formula; symmetry; theory; result
Ruddlesden-Popper BaGd2Mn2O7; P4_2/mnm; r2SCAN+U; DOS at EF 0.089 per eV per atom
TiSn7O16; Immm; GW (G0W0 from r2SCAN); "quasiparticle renormalization factor Z at the VBM 0.76; Z factor at the conduction band edge 0.83; calculated band gap with SOC 3.74 eV"